Computed values

Task: estimate the HSE06 hybrid DFT result for Pb4SnS4Se (R-3m) (-1% biaxial strain in the (0001) plane).
Answer: calculated VBM–CBM gap 0.42 eV

Q: What does DD-RSH-CAM give for KGdPo2 (P63/mmc)?
A: The calculated VBM–CBM gap is 1.39 eV.

Q: What does DSH give for InAlS3 (R3c) (-4.5% uniaxial strain along [0001], other dimensions held)?
A: The calculated VBM–CBM gap is 3.14 eV.

Q: What does HSE06 hybrid DFT give for LiRbHgTe (F-43m)?
A: The calculated VBM–CBM gap is 1.93 eV.

Q: What does HSE06+D3 give for Sc2CF2 (R-3m) (+1.5% biaxial strain in the (0001) plane)?
A: The calculated VBM–CBM gap is 2.01 eV.

Task: estimate the r2SCAN meta-GGA result for Mg5ZnO6 (P4/mmm).
Answer: calculated VBM–CBM gap 3.55 eV

Q: What does rev-vdW-DF2 give for RhAuCuZn (Pmmm)?
A: The calculated VBM–CBM gap is 0.00 eV.

Q: What does r2SCAN meta-GGA give for Ga4BAs3Sb2 (R3m) (on the lattice of Al4BAs3Sb2)?
A: The calculated VBM–CBM gap is 0.00 eV.

Task: estimate the GW (G0W0 from r²SCAN) result for Ba3Hf2O7 (I4/mmm).
Answer: calculated VBM–CBM gap 5.04 eV

Q: What does r2SCAN meta-GGA give for CdMg4S4Se (I-4m2) (-4.5% biaxial strain in the (110) plane)?
A: The calculated VBM–CBM gap is 3.14 eV.

Q: What does HSE06 hybrid DFT give for Zr2PdIrCu2In2 (P-4m2)?
A: The calculated VBM–CBM gap is 0.00 eV.

Task: estimate the HSE06 hybrid DFT result for CuAgHgGeS4 (I-4).
Answer: calculated VBM–CBM gap 1.12 eV